Calculated properties

corundum (Al₂O₃), silicon on the oxygen site, each chemical potential set to the energy per atom of the pure element
functional: HSE06
remark: an unsure finite-size correction; not checked against measurements
charge-state +6 formation energy (E_F at the VB maximum): -7.80 eV

β-Si₃N₄ (P6₃/m), phosphorus on the nitrogen site, Wyckoff site 6h, coordinated by 3 Si at an average distance of 1.74 Å, under the growth conditions most favorable for the defect, Δμ_P = -0.11 eV and Δμ_N = -2.04 eV relative to the elements
functional: r²SCAN with HSE06 band edges
remark: not converged with the cell's size; the defect may not keep this charge in a larger cell; an unsure finite-size correction; not checked against measurements
charge-state +4 formation energy (E_F at the VB maximum): 2.95 eV
charge-state +3 formation energy (E_F at the VB maximum): 2.39 eV

zinc blende AlSb, tin on the antimony site, best-case growth conditions for incorporation, μ_Sn = 0 eV and μ_Sb = -0.48 eV with the elemental standard states as zero
functional: r²SCAN+rVV10 with HSE06 band edges
remark: the defect may not keep this charge in a larger cell; not checked against measurements
charge-state +1 formation energy (E_F at the VB maximum): 1.24 eV

tetragonal BaTiO3 (P4mm), Al on Ti's site, in the growth that favours it most, with chemical potentials relative to the elements of -7.01 eV for Al and -8.88 eV for Ti
functional: r²SCAN with HSE06 band edges
remark: the perfect host is probably unstable at 0 K; not checked against measurements
charge-state +1 formation energy (E_F at the VB maximum): 1.15 eV
charge-state -1 formation energy (E_F at the VB maximum): 2.21 eV
energy of defect formation with the Fermi level at the gap centre: 0.55 eV

wurtzite AlN (P6₃mc), chlorine on the nitrogen site, best-case growth conditions for incorporation, μ_Cl = -2.37 eV and μ_N = -3.26 eV with the elemental standard states as zero
functional: r²SCAN with HSE06 band edges
remark: not converged with the cell's size; not checked against measurements
charge-state +2 formation energy (E_F at the VB maximum): -2.85 eV
energy of defect formation with the Fermi level at the gap centre: 2.75 eV

orthorhombic Sb₂Se₃ (Pnma), carbon on the antimony site, 4c Wyckoff site, 5-fold coordinated by selenium at 2.84 Å on average, optimal growth conditions for incorporation, carbon and antimony chemical potentials of 0 and -0.71 eV relative to the pure elements
functional: r²SCAN+rVV10 with HSE06 band edges
remark: not checked against measurements
charge-state +1 formation energy (E_F at the VB maximum): 2.26 eV
charge-state 0 formation energy (E_F at the VB maximum): 3.22 eV
charge-state -1 formation energy (E_F at the VB maximum): 4.49 eV
energy of defect formation with the Fermi level at the gap centre: 2.97 eV

alpha-GeTe (R3m), manganese in an interstitial position, at the chemical-potential limit giving the lowest formation energy, Δμ(Mn) = -1.23 eV (elemental reference)
functional: r²SCAN+rVV10 with HSE06 band edges
remark: a lower state may be missing; not checked against measurements
charge-state +2 formation energy (E_F at the VB maximum): 1.34 eV
charge-state +1 formation energy (E_F at the VB maximum): 1.68 eV
energy of defect formation with the Fermi level at the gap centre: 2.04 eV

diamond (C), copper in an interstitial position, at the chemical-potential limit giving the lowest formation energy, Δμ(Cu) = 0 eV (elemental reference)
functional: r²SCAN with HSE06 band edges
remark: a lower state may be missing; an unsure finite-size correction; not checked against measurements
charge-state -3 formation energy (E_F at the VB maximum): 32.58 eV

zinc-blende ZnSe (F-43m), interstitial C, in the growth that favours it most, with chemical potentials relative to the elements of 0 eV for C
functional: r²SCAN with HSE06 band edges
remark: a lower state may be missing; the defect may not keep this charge in a larger cell; an unsure finite-size correction; not checked against measurements
charge-state +4 formation energy (E_F at the VB maximum): 4.67 eV

wurtzite GaN (P6₃mc), hydrogen in an interstitial position, at the chemical-potential limit giving the lowest formation energy, Δμ(H) = -0.71 eV (elemental reference)
functional: r²SCAN with HSE06 band edges
remark: not checked against measurements
charge-state +1 formation energy (E_F at the VB maximum): 0.11 eV
charge-state -1 formation energy (E_F at the VB maximum): 5.62 eV
energy of defect formation with the Fermi level at the gap centre: 1.72 eV

t-HfO₂, tin on the hafnium site, best-case growth conditions for incorporation, μ_Sn = 0 eV and μ_Hf = -5.63 eV with the elemental standard states as zero
functional: r²SCAN with HSE06 band edges
remark: not checked against measurements
charge-state 0 formation energy (E_F at the VB maximum): 0.57 eV
charge-state -1 formation energy (E_F at the VB maximum): 5.33 eV
charge-state -2 formation energy (E_F at the VB maximum): 9.18 eV
energy of defect formation with the Fermi level at the gap centre: 0.57 eV

zinc blende GeSi (F-43m), cadmium on the silicon site, best-case growth conditions for incorporation, μ_Cd = 0 eV and μ_Si = 0 eV with the elemental standard states as zero
functional: r²SCAN with HSE06 band edges
remark: not checked against measurements
charge-state -1 formation energy (E_F at the VB maximum): 2.40 eV
charge-state -2 formation energy (E_F at the VB maximum): 3.21 eV
energy of defect formation with the Fermi level at the gap centre: 1.86 eV

rutile MgF₂, copper in an interstitial position, at the chemical-potential limit giving the lowest formation energy, Δμ(Cu) = 0 eV (elemental reference)
functional: r²SCAN with HSE06 band edges
remark: a lower state may be missing; an unsure finite-size correction; not checked against measurements
charge-state +3 formation energy (E_F at the VB maximum): -5.17 eV
charge-state +2 formation energy (E_F at the VB maximum): -4.88 eV

ZrHfO₄ (P2₁), hydrogen on the oxygen site, ordered alloy, 2a site coordinated by 2 Zr, 1 Hf and 1 O at an average distance of 2.21 Å, under the growth conditions most favorable for this defect, Δμ_H = -0.71 eV and Δμ_O = -5.38 eV relative to the elemental phases
functional: r²SCAN with HSE06 band edges
remark: not checked against measurements
charge-state +1 formation energy (E_F at the VB maximum): -3.49 eV
charge-state 0 formation energy (E_F at the VB maximum): 1.34 eV
charge-state -1 formation energy (E_F at the VB maximum): 6.18 eV
energy of defect formation with the Fermi level at the gap centre: -0.64 eV

α-quartz GeO₂, chromium on the germanium site, best-case growth conditions for incorporation, μ_Cr = -4.49 eV and μ_Ge = -3.08 eV with the elemental standard states as zero
functional: r²SCAN with HSE06 band edges
remark: not checked against measurements
charge-state +2 formation energy (E_F at the VB maximum): -2.86 eV
charge-state +1 formation energy (E_F at the VB maximum): -1.47 eV
charge-state 0 formation energy (E_F at the VB maximum): 1.12 eV
charge-state -1 formation energy (E_F at the VB maximum): 6.08 eV
energy of defect formation with the Fermi level at the gap centre: 1.12 eV

wurtzite CdSe, silicon in an interstitial position, at the chemical-potential limit giving the lowest formation energy, Δμ(Si) = 0 eV (elemental reference)
functional: r²SCAN+rVV10 with HSE06 band edges
remark: a lower state may be missing; the guest may have taken a host atom's site; an unsure finite-size correction; not checked against measurements
charge-state +4 formation energy (E_F at the VB maximum): -0.22 eV

anosovite-type Ta₃N₅, carbon on the nitrogen site, 4c site, 4 Ta neighbors at an average distance of 2.14 Å, Δμ_C = 0 eV and Δμ_N = -1.02 eV relative to the pure elements
functional: r²SCAN with HSE06 band edges
remark: a lower state may be missing; not checked against measurements
charge-state -1 formation energy (E_F at the VB maximum): 3.19 eV

Al₇GaN₈ (Cm), zinc on the gallium site, ordered phase of the alloy, optimal growth conditions for incorporation, chemical potentials of 0 eV (Zn) and -0.27 eV (Ga) relative to their elemental references
functional: r²SCAN with HSE06 band edges
remark: not checked against measurements
charge-state -1 formation energy (E_F at the VB maximum): 3.77 eV
energy of defect formation with the Fermi level at the gap centre: 1.15 eV

cubic Y2O3 (Ia-3), Ir on Y's site, on the 8a site with 6 O neighbours at a mean 2.28 Å, in the growth that favours it most, with chemical potentials relative to the elements of 0 eV for Ir and -7.44 eV for Y
functional: r²SCAN with HSE06 band edges
remark: not checked against measurements
charge-state +3 formation energy (E_F at the VB maximum): -3.81 eV
charge-state +2 formation energy (E_F at the VB maximum): -2.78 eV
charge-state +1 formation energy (E_F at the VB maximum): -0.96 eV
charge-state 0 formation energy (E_F at the VB maximum): 1.64 eV
charge-state -1 formation energy (E_F at the VB maximum): 6.14 eV
charge-state -2 formation energy (E_F at the VB maximum): 10.73 eV

rhombohedral YOF, hydrogen on the oxygen site, best-case growth conditions for incorporation, μ_H = -1.21 eV and μ_O = -6.61 eV with the elemental standard states as zero
functional: r²SCAN with HSE06 band edges
remark: not checked against measurements
charge-state +1 formation energy (E_F at the VB maximum): -4.58 eV
charge-state 0 formation energy (E_F at the VB maximum): 1.14 eV
charge-state -1 formation energy (E_F at the VB maximum): 6.64 eV
energy of defect formation with the Fermi level at the gap centre: -1.26 eV

bixbyite In₂O₃ (Ia-3), strontium on the indium site, Wyckoff 8a site with 6 O neighbours, mean distance 2.18 Å, under the most favourable growth conditions, Δμ_Sr = -5.3 eV and Δμ_In = -2.98 eV relative to the elemental phases
functional: r²SCAN with HSE06 band edges
remark: not checked against measurements
charge-state +2 formation energy (E_F at the VB maximum): 1.87 eV
charge-state -1 formation energy (E_F at the VB maximum): 3.62 eV
energy of defect formation with the Fermi level at the gap centre: 2.32 eV

cristobalite-like GeSe₂ (I-42d), boron in an interstitial position, at the chemical-potential limit giving the lowest formation energy, Δμ(B) = -0.11 eV (elemental reference)
functional: r²SCAN+rVV10 with HSE06 band edges
remark: a lower state may be missing; an unsure finite-size correction; not checked against measurements
charge-state +3 formation energy (E_F at the VB maximum): 0.47 eV

wurtzite CdS, titanium in an interstitial position, at the chemical-potential limit giving the lowest formation energy, Δμ(Ti) = -1.84 eV (elemental reference)
functional: r²SCAN+rVV10 with HSE06 band edges
remark: not converged with the cell's size; a lower state may be missing; not checked against measurements
charge-state +1 formation energy (E_F at the VB maximum): 1.35 eV

monoclinic ZrO₂, arsenic in an interstitial position, at the chemical-potential limit giving the lowest formation energy, Δμ(As) = 0 eV (elemental reference)
functional: r²SCAN with HSE06 band edges
remark: a lower state may be missing; an unsure finite-size correction; not checked against measurements
charge-state +5 formation energy (E_F at the VB maximum): -6.70 eV
charge-state +4 formation energy (E_F at the VB maximum): -4.54 eV

2H-WS2 (P63/mmc), P on S's site, in the growth that favours it most, with chemical potentials relative to the elements of -0.39 eV for P and -1.13 eV for S
functional: r²SCAN+rVV10 with HSE06 band edges + a hydrogenic model with r²SCAN's band mass
remark: not checked against measurements
charge-state 0 formation energy (E_F at the VB maximum): 1.19 eV

CuAu-ordered AlGaAs₂ (P-4m2), carbon in an interstitial position, atomically ordered alloy, growth limit most favourable to defect formation, carbon chemical potential of 0 eV measured from the element
functional: r²SCAN with HSE06 band edges
remark: a lower state may be missing; not checked against measurements
charge-state +2 formation energy (E_F at the VB maximum): 4.16 eV
charge-state +1 formation energy (E_F at the VB maximum): 3.93 eV
charge-state 0 formation energy (E_F at the VB maximum): 4.37 eV
charge-state -1 formation energy (E_F at the VB maximum): 5.72 eV
charge-state -2 formation energy (E_F at the VB maximum): 7.15 eV
energy of defect formation with the Fermi level at the gap centre: 4.37 eV

wurtzite BeO (P63mc), interstitial Cu, in the growth that favours it most, with chemical potentials relative to the elements of 0 eV for Cu
functional: r²SCAN with HSE06 band edges
remark: a lower state may be missing; not checked against measurements
charge-state +2 formation energy (E_F at the VB maximum): 1.17 eV
charge-state +1 formation energy (E_F at the VB maximum): 3.37 eV
charge-state 0 formation energy (E_F at the VB maximum): 10.87 eV
charge-state -1 formation energy (E_F at the VB maximum): 18.23 eV
energy of defect formation with the Fermi level at the gap centre: 8.16 eV

B-Ta2O5 (C2/c), interstitial Fe, with the pure elements as reservoirs
functional: HSE06
remark: a lower state may be missing; an unsure finite-size correction; a hybrid suits this metal reservoir poorly; not checked against measurements
charge-state +6 formation energy (E_F at the VB maximum): -10.93 eV

ZB InAs, silicon on the arsenic site, best-case growth conditions for incorporation, μ_Si = 0 eV and μ_As = -0.72 eV with the elemental standard states as zero
functional: r²SCAN+rVV10 with HSE06 band edges + a hydrogenic model with r²SCAN's band mass
remark: not checked against measurements
charge-state 0 formation energy (E_F at the VB maximum): 1.28 eV

Si2ON2 (Cmc21), Zr on Si's site, in the growth that favours it most, with chemical potentials relative to the elements of -1.95 eV for Zr and -0.03 eV for Si
functional: r²SCAN with HSE06 band edges
remark: not converged with the cell's size; an unsure finite-size correction; not checked against measurements
charge-state -3 formation energy (E_F at the VB maximum): 20.14 eV
charge-state -4 formation energy (E_F at the VB maximum): 27.39 eV

tetragonal TiPbO₃, nitrogen on the oxygen site, 2c Wyckoff site, 2-fold coordinated by titanium at 1.97 Å on average, optimal growth conditions for incorporation, nitrogen and oxygen chemical potentials of -1.03 and -2.69 eV relative to the pure elements
functional: r²SCAN with HSE06 band edges
remark: not checked against measurements
charge-state +3 formation energy (E_F at the VB maximum): 1.55 eV
charge-state +2 formation energy (E_F at the VB maximum): 1.87 eV
charge-state +1 formation energy (E_F at the VB maximum): 3.07 eV
charge-state 0 formation energy (E_F at the VB maximum): 3.32 eV
charge-state -1 formation energy (E_F at the VB maximum): 3.97 eV
energy of defect formation with the Fermi level at the gap centre: 2.44 eV

cubic GaSb, tellurium on the antimony site, best-case growth conditions for incorporation, μ_Te = -0.83 eV and μ_Sb = -0.42 eV with the elemental standard states as zero
functional: r²SCAN+rVV10 with HSE06 band edges + a hydrogenic model with r²SCAN's band mass
remark: an unsure finite-size correction; not checked against measurements
charge-state 0 formation energy (E_F at the VB maximum): 0.93 eV